DFT results

| formula | case | method | remark | shortest Co–Si bond [Å] | length of the longest cobalt–silicon bond [Å] | Co–Ga bond length to the adsorbate [Å] |
|---|---|---|---|---|---|---|
| clean CoSi2(111) with the surface stacking sequence Si/Co/Si | surface Co atom (bonded to 7 Si, and to Ga of the adsorbate; 0.6 Å below the adsorbate-free surface's top heavy atom) beside reacted GaEt3 (split into C4H10Ga (on Co and Si) and C2H5 (on Si)), 0.91 nm⁻² coverage | r2SCAN+rVV10 | other products may be lower | 2.24 | 2.36 | 2.52 |